Density, by material and method

Co2SiO4 (Pnma): calculated: r2SCAN+U 4.7 g/cm³; r²SCAN 4.77 g/cm³ | measured: 4.63 g/cm³ (orthorhombic, 298 K)
cinnabar-type HgO: calculated: r2SCAN+rVV10 11.21 g/cm³; r2SCAN+D3(BJ) 11.09 g/cm³; r2SCAN+D4 10.95 g/cm³ | measured: 11.14 g/cm³ (trigonal)
Mg10Si3O14(OH)4 (Pnnm): calculated: r²SCAN 3.31 g/cm³ | measured: 3.327 g/cm³ (superhydrous phase B)
CuU2Si2O10(OH)2·6H2O (P-1): calculated: r2SCAN+U 3.88 g/cm³; r²SCAN 3.88 g/cm³ | measured: 3.83 g/cm³ (cuprosklodowskite)